With DFT-r2SCAN, we obtain for Lu₆Ta₃C₈ (P3̄1m, no. 162) a volume per atom of 13.9 Å³/atom.